| Formula | Space group | Functional | Result |
|---|---|---|---|
| In2VBr5 | Fmm2 | r2SCAN+U+rVV10 shifted to the HSE06 gap | refractive index at long wavelengths 2.07; electronic permittivity 4.28; refractive index at 589 nm 2.19; birefringence at long wavelengths 0.059; birefringence at 589 nm 0.073; onset of direct absorption at 1 per μm 2.35 eV |
| cubic Fe2CoSn | F-43m | DFT-r2SCAN | interband ε2 (0.5 eV) 16; interband ε2 (0.75 eV) 8.7; interband ε2 (1 eV) 9.3; interband ε2 (1.25 eV) 18; interband ε2 (1.5 eV) 27; interband ε2 (2 eV) 22 |